Simulation summary

| Crystal | System | Functional | Remark | A_iso(⁶⁷Zn) [MHz] | Smallest-magnitude principal value of the ⁶⁷Zn hyperfine tensor [MHz] | ⁶⁷Zn hyperfine principal value (intermediate in magnitude) [MHz] | Principal ⁶⁷Zn HFCC (largest in magnitude) [MHz] |
|---|---|---|---|---|---|---|---|
| amorphous In-Ga-Zn-O (In:Ga:Zn = 1:4:1) | Zn atom (neighbours O at 1.94, 2.02, 2.03 and 2.04 Å; nearest metal In at 3.03 Å; 2.08 Å from the defect) at an O vacancy holding one H (charge 0; as H on metal; the missing O was bonded to 2 Ga and 1 Zn; nearest metals Ga at 1.8 Å, Ga at 1.9 Å, Zn at 2.1 Å, Zn at 3.5 Å and In at 3.7 Å) | LAK on r2SCAN geometries | not checked against measurements; a learned potential made the glass; it may ionize in a larger cell; the isotropic part lacks core polarization; this form is never the stable one in HSE06 | 24.4 | 20.7 | 21.8 | 30.8 |
| amorphous In-Ga-Zn-O (In:Ga:Zn = 2:1:2) | Zn atom (neighbours O at 1.85, 1.92 and 1.96 Å; nearest metal Zn at 2.73 Å; 2.33 Å from the defect) at an O vacancy holding one H (charge 0; as H on metal; the missing O was bonded to 1 In and 3 Zn; nearest metals Zn at 1.8 Å, Zn at 2.3 Å, Zn at 2.3 Å, In at 3.1 Å and Zn at 3.6 Å) | HSE06 on r2SCAN geometries | not checked against measurements; a learned potential made the glass; the isotropic part lacks core polarization; this form is never the stable one in HSE06 | 38.9 | 33.0 | 36.3 | 47.2 |
| low-density a-InGaZnO₄ (ρ = 5.24 g/cm³) | Zn atom (neighbours O at 1.94, 1.95, 1.96 and 2.07 Å; nearest metal Ga at 2.63 Å; 4.95 Å from the defect) at an O vacancy holding one H (charge 0; as H on metal; the missing O was bonded to 2 In and 1 Ga; nearest metals Ga at 2.0 Å, In at 2.3 Å, In at 2.9 Å, Ga at 3.0 Å and In at 3.5 Å) | DFT-r2SCAN | not checked against measurements; a learned potential made the glass; it may ionize in a larger cell; the isotropic part lacks core polarization; this form is never the stable one in HSE06 | 25.8 | 22.4 | 25.0 | 29.9 |
| amorphous In-Ga-Zn oxide (In:Ga:Zn = 1:1:4) | Zn atom (neighbours O at 1.92, 1.95, 1.99 and 2.12 Å; nearest metal Ga at 2.87 Å; 2.28 Å from the defect) at an O vacancy with one H 2.2 Å away (charge 0; as H on metal; the missing O was bonded to 4 Zn; the metals nearest to the vacant site are Zn at 1.5 Å, Zn at 2.3 Å, Zn at 2.9 Å, Zn at 3.1 Å and Zn at 3.2 Å) | LAK on r2SCAN geometries | not checked against measurements; a learned potential made the glass; it may ionize in a larger cell; the isotropic part lacks core polarization; this form is never the stable one in HSE06 | 8.6 | 6.3 | 6.9 | 12.7 |